[DFT (PBEsol)] Pt4Si3As (P21): enthalpy of formation = -0.59 eV per atom
[HSE06 hybrid DFT] Lu2CrO6 (P212121): theoretical smallest valence-to-conduction band separation at the same k-point = 2.10 eV
[r2SCAN meta-GGA] Sr4La2Bi2Mg3NiTa4O24 (P-1): volume = 12.7 Å^3/atom
[HSE06 hybrid DFT] In2SeS2 (Fddd): theoretical smallest valence-to-conduction band separation at the same k-point = 1.16 eV, theoretical band gap in the presence of spin-orbit coupling = 1.12 eV
[the study of adsorption in HSE06 (starting from r²SCAN's structures)] Rb4NiPtAs4 (C2/m), (100) surface, slab: large: ΔE_ads(CO) at the HSE06 level = -0.36 eV
[r²SCAN+rVV10] Mg2IrGa (F-43m): total magnetic moment per atom = 0.00 μB/atom
[r2SCAN meta-GGA] Fe5Pt4Au (P4/mmm): K_0 = 204 GPa
[r²SCAN+rVV10] caesium thorate (C2/m): K_0 = 65 GPa